## rhombohedral strontium arsenate in R-3m, rhombohedral
DFT-r2SCAN results
electron mass (in the ab plane): 0.43 m_e
electron mass (along c): 0.44 m_e

## Ba2Mn2O5 in Pbam
r2SCAN+U results
electron mass (along c): 0.65 m_e
electron mass (along a): 4.5 m_e
electron mass (along b): 5.0 m_e

## Lu2GeO5 in Pnma
DFT-r2SCAN results
electron mass (along b): 0.41 m_e
electron mass (along c): 0.41 m_e
electron mass (along a): 0.44 m_e

## monoclinic aluminum arsenate in P21, monoclinic
DFT-r2SCAN results
electron mass (at 13° from a): 0.58 m_e
electron mass (across that direction): 0.55 m_e

## monoclinic yttrium oxycarbonate in C2/c, monoclinic
DFT-r2SCAN results
electron mass (along a): 0.87 m_e
electron mass (along b): 0.90 m_e
electron mass (normal to the ab plane): 3.9 m_e

## monoclinic Y2Br5 in P21/m, monoclinic
r2SCAN+rVV10 results
electron mass (along b): 0.76 m_e
electron mass (at 10° from the normal to the bc plane): 2.9 m_e
electron mass (at 10° from c): 13 m_e

## triclinic C4H4O2 in P-1, triclinic
r2SCAN+rVV10 results
electron mass (at 17° from the normal to the ac plane): 2.5 m_e
electron mass (at 18° from a): 7.2 m_e
electron mass (at 2° from c): 19 m_e

## Ag3VO4 in Pmn21
DFT-r2SCAN results
electron mass (along a): 0.95 m_e
electron mass (along c): 1.1 m_e
electron mass (along b): 1.2 m_e

## LiCuUS4 in Imm2
DFT-r2SCAN results
electron mass (along a): 3.2 m_e
electron mass (along b): 3.8 m_e
electron mass (along c): 33 m_e

## C15H7NO3S in P-1
r2SCAN+rVV10 results
electron mass (at 5° from the normal to the ab plane): 2.2 m_e
electron mass (at 7° from [1−10]): 17 m_e
electron mass (at 4° from [110]): 25 m_e

## LiAgSrCl4 in Imma
r2SCAN+rVV10 results
electron mass (along b): 0.37 m_e
electron mass (along c): 0.57 m_e
electron mass (along a): 0.63 m_e

## monoclinic LiTlSnF4 in P21/m, monoclinic
DFT-r2SCAN results
electron mass (at 12° from [10−1]): 1.2 m_e
electron mass (along b): 1.3 m_e
electron mass (at 3° from [101]): 2.2 m_e

## Ba2CdZnAs2F2 in P-4m2
DFT-r2SCAN results
electron mass (in the ab plane): 0.17 m_e
electron mass (along c): 2.0 m_e

## CsAg2AuS2 in C2/m
r2SCAN+rVV10 results
electron mass (at 5° from [101]): 0.40 m_e
electron mass (along b): 0.58 m_e
electron mass (at 30° from [10−1]): 0.73 m_e

## Rb6HCl5 in C2/m
r2SCAN+rVV10 results
electron mass (at 5° from [10−1]): 1.0 m_e
electron mass (at 5° from [101]): 1.0 m_e
electron mass (along b): 1.1 m_e

## Cd5(AsO4)3Cl in P63/m
DFT-r2SCAN results
electron mass (in the ab plane): 0.29 m_e
electron mass (along c): 0.30 m_e

## monoclinic K6Br5F in C2/m, monoclinic
r2SCAN+rVV10 results
electron mass (at 2° from c): 0.42 m_e
electron mass (across that direction): 0.41 m_e

## monoclinic C10H18O6 in P21/c, monoclinic
r2SCAN+rVV10 results
electron mass (at 13° from c): 0.99 m_e
electron mass (at 13° from the normal to the bc plane): 1.0 m_e
electron mass (along b): 3.3 m_e

## beta-lithium ammonium sulfate in Pna21, orthorhombic
DFT-r2SCAN results
electron mass (along c): 0.59 m_e
electron mass (along b): 0.60 m_e
electron mass (along a): 0.62 m_e

## rhombohedral Ra2BiI in R-3m, rhombohedral
r2SCAN+rVV10 results
electron mass (in the ab plane): 0.41 m_e
electron mass (along c): 0.39 m_e

## tetragonal MgCdS2 in P-4m2, tetragonal
DFT-r2SCAN results
electron mass (in the ab plane): 0.25 m_e
electron mass (along c): 0.27 m_e

## monoclinic C10H18N2NiO8 in P21/c, monoclinic
r2SCAN+rVV10 results
electron mass (along c): 4.1 m_e
electron mass (along b): 30 m_e

## monoclinic SrY2Si3O10 in P21/m, monoclinic
DFT-r2SCAN results
electron mass (at 14° from a): 0.48 m_e
electron mass (along b): 0.49 m_e
electron mass (at 14° from the normal to the ab plane): 0.51 m_e

## trigonal Cs2Ce2SeS3 in P3m1, trigonal
r2SCAN+rVV10 results
electron mass (in the ab plane): 1.4 m_e
electron mass (along c): 1.1 m_e